Simulation summary

Calculations on the (11-20) surface of Rb3OI (space group P63/mmc) (15.4 Å film) with MS-PBEl yield an ionization potential of 1.6 eV.
With LDA, we obtain for the neutral V_{Se} defect (site 5 of 6) in trigonal ZrSn4S4Se6 (space group No. 156) (45-atom simulation cell) (remark: doubtful: the moment doesn't fit the electron count, so bands are partly filled on this k-mesh) a net spin moment of the cell of 1.576 μB and a largest spin moment on one atom of 0.470 μB.
Calculations on the Sn_{Ga} defect (next to 3 N) in monoclinic GaAlNAs (space group No. 8) (1 in every 9 substituted) with LDA yield a density of states within about 0.4 eV of the Fermi level of 0.123 states/eV per atom.
With r2SCAN+rVV10, we obtain for Ga substituting for Ge in PdGeSe3 (space group C2/m) (1 in 6) a lattice constant a of 14.62 Å, a lattice constant b of 3.646 Å, a lattice constant c of 9.351 Å, a mean distance from the doped site to its 4 nearest neighbours of 2.401 Å and a change in volume per atom of -1.572 %.
Calculations on the (110) tetragonal RhPdZnGa surface (space group No. 99) (6.4 Å thick film) with LDA yield a calculated band gap of 0.0 eV.
With PET-OMat-S (machine-learned potential), we obtain for the (101) tetragonal ScTi2Ga4 surface (space group No. 139) (16.6 Å thick film) a surface energy of 1.3 J/m².
With r2SCAN, we obtain for the (11-20) rhombohedral Au2AgZn surface (space group No. 166) (7.2 Å thick film) (remark: doubtful) a density of states within about 0.2 eV of the Fermi level of 0.315 states/eV per atom.
As measured, bulk RuP4 (r, CdP4 type, P21/c) has a band gap of 0.38 eV (powder, 300 to 500 K, thermal gap, twice the resistivity activation energy, resistivity vs temperature). With HSE06, we obtain for the (010) alpha-ruthenium tetraphosphide surface (space group No. 14) (7.0 Å thick film) a calculated smallest direct gap of 0.883 eV.
Calculations on the (001) surface of VNbO4 (space group I41/a) (10.1 Å film) with HISS yield a net moment of 0.3 μB per atom.
Calculations on the (11-20) rhombohedral La4AuAg2Ga surface (space group No. 166) (7.9 Å thick film) with LDA (remark: doubtful: it includes the strain energy of another functional's geometry) yield a surface energy of 1.0 J/m².
Calculations on the neutral Hf_{Ni} defect in tetragonal Hf4NiSi (space group No. 124) (relative to the pure elements, supercell of 24 atoms) with r2SCAN yield a defect formation energy of 2.4 eV.
Calculations on hexagonal tin ditelluride (space group No. 186) with vdW-DF3-opt1 yield a density of states within about 0.4 eV of the Fermi level of 0.552 states/eV per atom.
Calculations on the O_{F} defect in cubic Fr2RbLuF6 (space group No. 225) (1 in every 18 substituted) with BEEF-vdW yield a calculated gap between filled and empty levels of 1.082 eV.
Calculations on tetragonal CsPbCl2Br (space group No. 127) with HSE06 yield an energy of formation of -1.6 eV per atom.
Calculations on a neutral Cl interstitial in MnCl4 (space group C2/c) (30-atom cell, Mn-rich) with HSE06 (remark: doubtful: it includes the strain energy of another functional's geometry) yield a defect formation energy of 1.7 eV.
With HSE06, we obtain for the neutral V_{F} defect in cubic Rb2CaZnF6 (space group No. 225) (40-atom simulation cell) a mean outward shift of the defect site's first shell of neighbours of -0.052 Å and a largest shift of a host atom of 0.169 Å.
With r2SCAN, we obtain for AlGa3Se6 (space group Cm) a hole mass (harmonic mean over directions) of 0.507 m_e and an energy of mixing from Ga2Se3 and Al2Se3 in the I41md structure of 1.497 meV/atom.
Calculations on a film with its surfaces parallel to the (110) planes of YAu2In (ca. 7 Å thick, outermost gold exchanged for mercury) with r2SCAN (remark: doubtful) yield a density of states within about 0.2 eV of the Fermi level of 0.689 states/eV per atom.
Calculations on Nb4MnFe3 (space group Im-3m) with BLYP yield a net moment of 0.4 μB per atom.
Calculations on the neutral V_{Rb} defect in rhombohedral rubidium hydrosulfide (space group No. 160) (relative to the pure elements, supercell of 36 atoms) with SevenNet-0 (machine-learned potential) yield a defect formation energy of 2.2 eV.
With rSCAN, we obtain for a neutral Al interstitial in NiAg2Al3 (space group P-6m2) (24-atom cell) a density of states within about 0.4 eV of the Fermi level of 0.317 states/eV per atom.
With PBEsol+DMFT, we obtain for monoclinic RhPO5 (space group No. 15) a largest lasting moment of a d shell in the paramagnet of 0.427 μB and a largest instantaneous moment of a d shell of 1.493 μB.
Calculations on hexagonal Nb3Zr3GeSi2 (space group No. 189) with HSE06 yield a volume of 18 Å³ per atom.
With HSE06, we obtain for the (010) surface of NiV2S4 (space group C2/m) (7.9 Å film) a work function of 5.2 eV.